Computed values

TiN(100) (clean surface), reaction [C4H7O2]* + MoCl5 → Cl* + [C4H7O2]MoCl4* at a full inhibitor layer of butanoic acid (bound by nPrCOOH → C4H7O2* + ½ H2; 5.6 per nm²), surface cell area 1.78 nm², p = 10 Pa / transition-state theory on rev-vdW-DF2//r2SCAN+rVV10 (remark: not checked against measurements; each molecule is taken to wait as the bound ion; from a constrained structure, not a true saddle; with estimated vibrations) / log10 of the reactive uptake coefficient at 400 °C -25.9
non-crystalline SiO2 with 4.1 surface OH groups per square nanometer, bis(ethylcyclopentadienyl)ruthenium adsorbed on a full inhibitor layer of (tert-butyl)(dimethylamino)dimethylsilane (bound by SiMe2(tBu)(NMe2) + H* → SiC6H15* + C2H7N; 2.1 per nm²), in-plane cell area 1.45 nm² / optB88-vdW//r2SCAN+rVV10 (remark: not checked against measurements; one patch of a glass that a learned potential made; the slab has a lower form) / E_ads of the molecule (negative = bound) -1.13 eV
non-crystalline HfO2 with 6.7 surface OH groups per square nanometer, Hf(NO3)4 adsorbed on a full inhibitor layer of (dimethylamino)trimethylsilane (bound by SiMe3(NMe2) + H* → SiC3H9* + C2H7N; 2.5 per nm²), in-plane cell area 1.19 nm² / r2SCAN+rVV10 (remark: it binds more strongly between the inhibitors; one patch of a glass that a learned potential made) / shortest O–H distance between the molecule and the surface (O in the molecule, H in the surface) 2.37 angstrom / Δz of the precursor's Hf from the undisturbed layer's top heavy atom, positive above it 0.9 angstrom / Q_Bader(adsorbate) -0.05 e
Ru (10-10), bare, reaction Hf(NMe2)4 → Hf(NMe2)3* + NMe2* (Hf(NMe2)4 = tetrakis(dimethylamido)hafnium) at a full inhibitor layer of aniline (bound by aniline → C6H6N* + ½ H2; 3.3 per nm²), in-plane cell area 0.92 nm² / optB88-vdW//r2SCAN+rVV10 (remark: not checked against measurements; crowded by its periodic images; its electronic state is in doubt; r2SCAN+rVV10's magnetism here may be an artefact; the inhibitors move aside, over an unknown barrier) / activation energy E_a referenced to the adsorbed state 2.95 eV